Simulation summary

NiFe2O4 [Pmma] / r2SCAN+U / bulk elastic modulus: 192 GPa; vs measured: NiFe2O4 (Fd-3m): bulk modulus = 198.2 GPa
monoclinic CsCe(BO3)(CO3) [No. 9] / r2SCAN+rVV10 / bulk elastic modulus: 60 GPa
orthorhombic platinum germanide Pt3Ge2 [No. 63] / r²SCAN / formation energy per atom: -0.43 eV atom⁻¹
orthorhombic BeSi2O5 [No. 37] / r2SCAN+rVV10 / bulk elastic modulus: 81 GPa
FeTi3N2 [P63/mmc] / GGA-PBEsol (remark: the magnetic order is undecided) / largest atomic magnetic moment: 1.04 μB / saturation magnetic polarisation J_s: 0.00 T / spin polarization ratio at the Fermi energy (absolute value): 0.00 % / energy by which FM order is favored over the best competing order: -1 meV per magnetic atom
orthorhombic ordered Rb0.5Li0.5Cl [No. 63] / PBE0 / net spin moment: 0.00 μB/atom
tetragonal HoOCl [No. 130] / r2SCAN+rVV10 / density ρ: 6.14 g/cm^3 / E_compound − E_competing phases: 51 meV/atom
triclinic CmPS3 [No. 2] / r2SCAN+rVV10 / cell volume per atom: 24.0 A^3/atom
triclinic Au3SeF [No. 1] / r2SCAN+rVV10 / formation energy per atom: -0.34 eV atom⁻¹
La2CeTh4O13 [P1] / r²SCAN / rigidity modulus: 73 GPa / elastic modulus: 190 GPa
cubic intermetallic ScFe3Rh4 [No. 229], double counting: fixed, bands: r2scan, kelvin: 600 / r2SCAN+DMFT at 600 K with a fixed double counting / smaller of the magnetic-ion shares of the valence and conduction band edge states in DMFT, taken as 0 when no gap exists or a wide band sets it: 0.00 % / DMFT average long-lived local moment per Fe atom: 2.80 μB
BC3N [P3m1] / r²SCAN / net spin moment: 0.00 μB/atom